1. (100) BaTeS2 surface (P-421m, #113), slab thickness = 3.6 Å: DFT-PBEsol E_vac − E_CBM 3.71 eV
2. B1 aluminum phosphide: PET-OMat-S (machine-learned potential) longitudinal wave velocity of the polycrystalline aggregate 7.513 km s⁻¹, shear sound speed (polycrystalline) 4.261 km s⁻¹, Debye characteristic temperature from elastic data 557.2 K [experimental value: AlP (F-43m): Debye temperature = 687 K (300 K)]
3. YSi2TaO8 (I-4m2, #119), neutral silicon vacancy (site 1 of 2), supercell size: 36 atoms: DFT-PBEsol computed largest gap near EF 2.825 eV, computed gap between the highest occupied and lowest unoccupied levels 0.142 eV
4. (001) Al2Ti surface (I41/amd, #141), slab thickness = 18.1 Å: SevenNet-l3i5 (machine-learned potential) surface energy γ 1.46 J m-2
5. Al4LiNa3O8 (C2, #5), neutral aluminum vacancy (site 1 of 3), supercell size: 32 atoms: DFT-HSE06 computed largest gap near EF 3.347 eV, computed gap between the highest occupied and lowest unoccupied levels 0.578 eV, net spin magnetisation per cell 3 Bohr magnetons, largest atomic spin magnetic moment 0.638 Bohr magnetons
6. CdZn2TeSe2 (P3m1): PET-OMat-S+D3(BJ) (machine-learned potential) c44 17.46 GPa, frequency of the highest optical mode at Γ in the computed cell 223.9 cm⁻¹, mixing enthalpy with respect to P3m1 CdZn2Se3 and P3m1 CdZn2Te3 11.54 meV/atom
7. dhcp silver, neutral lattice vacancy (site 1 of 2), 36-atom supercell, referenced to the pure elements: DFT-PBEsol (remark: doubtful) ΔEf 1.03 eV
8. (100) CuAgAs2S2 surface (Pmn21, #31), slab thickness = 5.8 Å: DFT-PBE ionization potential (IP) 5.01 eV
9. GeTe (germanium telluride), sheet: DFT-r2SCAN E_vac − E_CBM 3.45 eV
10. Sb2S3, sheet: HSE03 ionization potential (IP) 6.43 eV
11. ZnMgF4 (I41md, #109): DFT-r2SCAN (remark: doubtful) directional harmonic mean hole mass ⟨1/mh*⟩⁻¹ 2.954 mₑ
12. (010) Al2AsN surface (Cm, #8), slab thickness = 7.1 Å: DFT-r2SCAN surface energy γ 0.53 J m-2
13. (100) PbPdSr4 surface (Pmn21, #31), slab thickness = 8.0 Å: DFT-PBE ionization potential (IP) 2.70 eV
14. (100) orthorhombic yttrium manganite surface (Pnma, #62), slab thickness = 5.6 Å: DFT-PBEsol largest atomic spin magnetic moment 2.956 Bohr magnetons
15. (110) alpha-zinc chloride surface, slab thickness = 8.3 Å: DFT-PBE ionization potential (IP) 7.71 eV
16. (001) Sn2Ga2Ni3 surface (C2/m, #12), slab thickness = 4.9 Å: DFT (LDA) (remark: doubtful: it includes the strain energy of another functional's geometry) surface energy γ 1.02 J m-2
17. (001) rock-salt scandium antimonide surface, slab thickness = 14.7 Å: WC (remark: doubtful: it includes the strain energy of another functional's geometry) surface energy γ 0.67 J m-2
18. InTe (indium monotelluride) (Fm-3m, #225), bromine-on-tellurium substitution, 1-in-16 replacement: RPBE (remark: doubtful: it includes the strain energy of another functional's geometry) substitutional energy -0.55 eV
19. Sr4Hf2ZrNbO12 (I4/mmm): DFT-PBE heat of formation -3.20 eV/atom
20. HfZrBa2O6 (P4/mmm, #123): DFT-PBE unit-cell edge length a 4.218 angstrom, lattice constant c 8.439 angstrom
21. CaSrC2O6 (Pmc21, #26): DFT-PBEsol directional harmonic mean hole mass ⟨1/mh*⟩⁻¹ 3.859 mₑ
22. stannite Cu2CdGeSe4 (I-42m), (100) surface, 11.5 Å film: DFT-PBE ionization potential (IP) 5.44 eV
23. InAl3N4 (P63mc, #186): PET-OMat-S (machine-learned potential) mixing enthalpy with respect to P63mc AlN and P63mc InN 39.67 meV/atom
24. ZrHfSi2O8 (I-4m2, #119), neutral hydrogen in an interstitial position, supercell size: 36 atoms: DFT-r2SCAN net spin magnetisation per cell 1 Bohr magnetons
25. LaAgO2 (P63/mmc), (11-20) surface, 3.8 Å film: DFT-r2SCAN computed Eg (direct) 3.125 eV
26. Zn3HgS2Se2 (Cm, #8), aluminum-on-zinc substitution (next to 2 S and 2 Se), 8.33% Al doping: mBJ computed largest gap near EF 1.923 eV, computed gap between the highest occupied and lowest unoccupied levels 0.000 eV
27. YbTlSSe (R3m), (11-20) surface, 6.3 Å film: DFT-PBE work function Φ 4.65 eV
28. AlInN2 (P3m1, #156), neutral indium vacancy, supercell size: 36 atoms: DFT-r2SCAN computed largest gap near EF 0.441 eV, computed gap between the highest occupied and lowest unoccupied levels 0.394 eV [experimental value: Al0.5In0.5N (alloy, wurtzite, P63mc): optical gap = 2.56 eV (film, sputtered on sapphire, degenerate n-type 10^20-10^21 cm-3, Burstein-Moss shifted)]
29. InBi (indium bismuthide) (P63/mmc, #194), (11-20) surface plane, slab thickness = 4.3 Å: DFT-PBE mean nearest-neighbour distance 3.142 angstrom, film thickness (nucleus to nucleus) 3.170 angstrom, minimum nearest-neighbour distance 3.142 angstrom
30. (10-10) ZnAu surface (P63/mmc, #194), slab thickness = 10.5 Å: DFT-PBE work function Φ 4.15 eV
31. Ta2V2C3N (Fmm2): MACE-MPA-0 (machine-learned potential) heat of formation -0.40 eV/atom
32. AlPO4 (aluminum phosphate) (I-4, #82), with -1% equibiaxial strain applied parallel to (001): PBE0@PBE computed largest gap near EF 8.407 eV, computed gap between the highest occupied and lowest unoccupied levels 8.407 eV [experimental value: unstrained AlPO4 (phase not stated): optical gap = 8.1 eV]